Calculated properties

crystal, system, theory, remark, harmonic wavenumber ν̃ of the highest-frequency guest mode in a rigid glass matrix [cm-1], 2nd highest harmonic vibrational wavenumber of the guest in the rigid glass [cm-1]
a-SiO2, "one Ne atom, at one cell's bottleneck, in a ring of 7 Si and 7 O atoms, centred 2.05 Å from the nearest atom of the undisturbed glass, closest contact Ne to O 2.49 Å, at the transition state", r²SCAN+rVV10, a learned potential made the glass, 240, 120